crystal  case  functional  largest chlorine–titanium–chlorine bond angle [degrees]
gaseous TiCl3Br⁺  doublet, cation of: bromotrichlorotitanium  ωB97X-D3(BJ)  116
gaseous TiCl4(AsH3)⁻  doublet, anion of: (arsine)tetrachlorotitanium  ωB97X-D3(BJ)  121